Computed values

Calculations on rhombohedral Mo31PO48 in R3 with r²SCAN+U yield a bulk modulus of 190 GPa. Calculations on monoclinic Mg5CdO6 in C2/m with r²SCAN+rVV10 yield a bulk modulus of 164 GPa. With derived from HSE06, and from the study of doping limits (r²SCAN, against HSE06's band edges), we obtain for tetragonal MgZnO2 in I41/amd a span between the two doping limits of 3.26 eV. With RPBE, we obtain for a (001) slab of orthorhombic Pd2Te in Pnma an adsorption energy of O by RPBE of 2.236 eV, an adsorption energy of OOH by RPBE of 4.34 eV and an adsorption energy of O less that of OOH by RPBE of -2.10 eV. With r²SCAN, we obtain for triclinic BaCa(O2)2 in P-1 an electronic permittivity of 3.33, a lowest optical vibration at Γ of 96 cm⁻¹, a highest vibration at Γ, with the longitudinal shift of 916 cm⁻¹ and a mean frequency of the polar vibrations of 150 cm⁻¹. With HSE06+D3, we obtain for tetragonal Ag2BeSiS4 in I-4 a calculated least direct gap of 3.56 eV, a density of 4.31 g/cm³ and an energy above competing phases of -11 meV/atom. Calculations on a (103) slab of orthorhombic Y3BiTe2 in Immm with r²SCAN yield an adsorption energy of whole H2 in r2SCAN of -0.21 eV. Calculations on Pt8Sn in I4/mmm with r²SCAN yield a net magnetic moment of 0.0 μB/atom. Calculations on tetragonal Tb2HfAl9 in P4/mmm with r²SCAN yield a formation energy of -0.4 eV/atom. Calculations on a (111) slab of cubic Sc2OsRh in Fm-3m with r²SCAN+rVV10 yield a surface energy of 2.4 J/m2. With RPBE, we obtain for a (111) slab of cubic Cu7Ge in Fm-3m (remark: on the Cu side of (111), next to Cu) a barrier to splitting adsorbed O2 in RPBE of 0.15 eV, an energy of O2's fragments side by side in RPBE of -1.76 eV and a transition-state energy for splitting O2 in RPBE of -0.287 eV. In the lab, SrBr2 (P4/n) shows a density of 4216 kg/m³, or 4.216 g/cm³ (297 K) and a cohesive energy of 3.81 eV per atom. Calculations on β-SrBr2 in Fm-3m with r²SCAN yield a density of 4.05 g/cm³ and a cohesive energy of 3.89 eV/atom. Calculations on Cd3ZnS4 in Pmn21 with the study of doping limits (r²SCAN, against HSE06's band edges) yield a p-type doping limit above the valence-band top of -0.13 eV and a n-type doping limit below the conduction-band bottom of -0.641 eV. Calculations on AlB2-type YB2 with r²SCAN yield a net magnetic moment of 0.0 μB/atom. Calculations on monoclinic Pb7HgTi12O32 in Cm with HSE06+D3 yield a formation energy of -2.5 eV/atom. With r²SCAN+rVV10, we obtain for the (10-11) surface of Ba2BiNbO6 in R-3 (remark: about 1.4 eV more on a face of like energy; a learned potential puts a cut that couldn't be used 0.12 J/m² lower) a semilocal electron affinity of 1.01 eV and a semilocal ionisation energy of 3.38 eV. Calculations on a neutral Te vacancy in Na2WTe4O12 in C2/c (Te-rich) with r²SCAN+rVV10 yield a formation energy of 5.3 eV. With r²SCAN, we obtain for tetragonal SmNi2Sb2 in P4/nmm (remark: 4f moments left out) a net magnetic moment of 0.0 μB/atom. Calculations on a (011) slab of orthorhombic NdAg6Zn6 in Immm with RPBE yield an adsorption energy of whole O2 in RPBE of -1.27 eV. Calculations on a (310) slab of tetragonal FeCo4 in I4/m with RPBE (remark: on (310), next to Co and Fe) yield a barrier to splitting gaseous N2 in RPBE of 1.56 eV, a barrier to splitting adsorbed N2 in RPBE of 1.70 eV, a transition-state energy for splitting N2 in RPBE of 1.56 eV and an energy of N2's fragments side by side in RPBE of 0.03 eV. With HSEsol, we obtain for triclinic Cu8In4Al4Te15S in P1 a density of 5.71 g/cm³ and an energy above competing phases of 20 meV/atom. Calculations on monoclinic BaRh2Si9 in C2/c with HSE yield a calculated least direct gap of 0.55 eV and a calculated band gap with spin-orbit coupling of 0.35 eV. With HSE, we obtain for monoclinic AgCuZnSiTe4 in Pc a volume of 28 Å³/atom. With r²SCAN, we obtain for a (10-12) slab of hexagonal TlMgF3 in P63/mmc a surface energy of 0.6 J/m2.